Simulation summary

At the harmonic transition-state theory on r2SCAN+rVV10//rev-vdW-DF2 level, the elementary step MoO$_{2}$Br$_{2}$* → MoOBr$_{2}$* + O* on CO-covered Mo(110) with 10.7 preadsorbed CO per nm² (simulation cell of 1.12 nm² in the surface plane) (remark: the same calculation in rev-vdW-DF2 missed its lab check on clean surfaces' barriers; the saddle has no imaginary mode on a rigid slab; any barrier to entering the layer is left out; may be too fast, as any rise to the separated fragments isn't counted; further bonds break past the saddle) shows a log10 of the probability of reaction per impinging gas molecule at 300 °C, provided the layer does not block it of 0.0. According to harmonic transition-state theory on RPBE//rev-vdW-DF2, SiH$_{2}$Cl$_{2}$* → SiH$_{2}$Cl* + Cl* on Si-terminated PtSi(011) (b < a < c) with 5.1 F nm⁻² preadsorbed (simulation cell of 1.58 nm² in the surface plane) has a log10 of the probability of reaction per impinging gas molecule at 300 °C, provided the layer does not block it of -28.8. At the harmonic transition-state theory on RPBE//rev-vdW-DF2 level, Si$_{2}$H$_{6}$(ads) → SiH$_{3}$SiH$_{2}$(ads) + H(ads) on Si-terminated CoSi$_{2}$(111) at a Cp precoverage of 2.7 nm⁻² (simulation cell of 1.49 nm² in the surface plane) (remark: the barrier may be far too high, as the path may not begin at the reactant's lowest pose; the layer rearranges into a higher form than its reference, and a lower one may exist; the search may have missed a lower arrangement of the layer; DFT didn't follow the whole path) shows a log10 of the probability of reaction per impinging gas molecule at 300 °C, provided the layer does not block it of -11.4. At the harmonic transition-state theory on rev-vdW-DF2 level, the reaction SiH3N(CH3)2* → SiH2N(CH3)2* + H* on Ni/Si-terminated NiSi(111) precovered with 1.9 Me-amd per nm² (1.54 nm² cell, Me-amd: N,N'-dimethylacetamidinate) (remark: this method missed its lab check on clean surfaces' barriers; the layer rearranges into a higher form than its reference, and a lower one may exist; the search may have missed a lower arrangement of the layer; may be too fast, as any rise to the separated fragments isn't counted) shows a log10 of the probability of reaction per impinging gas molecule at 300 °C, provided the layer does not block it of -0.5. At the harmonic transition-state theory on RPBE//rev-vdW-DF2 level, the splitting of surface-bound SiHCl$_{3}$ into surface-bound SiHCl$_{2}$ and Cl on the Co/Si-terminated (100) face of CoSi already carrying 3.4 CH$_{2}$CHCH$_{2}$ adsorbates per square nanometer (simulation cell of 1.17 nm² in the surface plane) (remark: the barrier may be too high, as the path starts above the reactants' lowest state; the layer rearranges into a higher form than its reference, and a lower one may exist; the barrier may be too low, as DFT didn't follow the whole path) shows a log10 of the probability of reaction per impinging gas molecule at 300 °C, provided the layer does not block it of -21.2. At the harmonic transition-state theory on RPBE//rev-vdW-DF2 level, Si$_{2}$Cl$_{6}$(ads) → SiCl$_{2}$SiCl$_{3}$(ads) + Cl(ads) on Si-terminated C54-TiSi$_{2}$(111), Cl-precovered at 8.8 nm⁻² (simulation cell of 1.36 nm² in the surface plane) (remark: the layer has a lower arrangement that the search missed; the surface itself rearranges; counts from the reactant's rearranged layer; the search may have missed a lower arrangement of the layer; may include a further rebuilding of the surface; may be too fast, as any rise to the separated fragments isn't counted) shows a log10 of the probability of reaction per impinging gas molecule at 300 °C, provided the layer does not block it of -35.3. At the harmonic transition-state theory on optB88-vdW//rev-vdW-DF2 level, the reaction HCHO* → CH2* + O* on Ru(0001) precovered with 2.9 PF3 per nm² (1.02 nm² cell) (remark: the same calculation in rev-vdW-DF2 missed its lab check on clean surfaces' barriers; any barrier to entering the layer is left out) shows a log10 of the probability of reaction per impinging gas molecule at 300 °C, provided the layer does not block it of -0.1. At the harmonic transition-state theory on optB88-vdW//rev-vdW-DF2 level, H loss from adsorbed HCOOH to give HCOO* and H* on Ir(211) after preadsorption of 1.6 C5H5 per nm² (simulation cell of 1.82 nm² in the surface plane) (remark: the same calculation in rev-vdW-DF2 missed its lab check on clean surfaces' barriers; any barrier to entering the layer is left out) shows a log10 of the probability of reaction per impinging gas molecule at 300 °C, provided the layer does not block it of 0.0.